At the DLPNO-CCSD(T)/CBS//B3LYP-D4 plus ωB97M-V/SMD solvation level, the aqueous cleavage of the Si-Si bond of SiH2(OH)-SiH3 (a cluster model of silicon) by water (3 further explicit waters, in pure water, direct path with no adduct) (remark: this method missed its lab check) shows a Gibbs energy barrier at 25 °C (largest rise from the reactants or any minimum reached first) of 114.3 kJ/mol and a log10 of the Eyring rate per bond in s⁻¹ (25 °C, in pure water) of -7.2.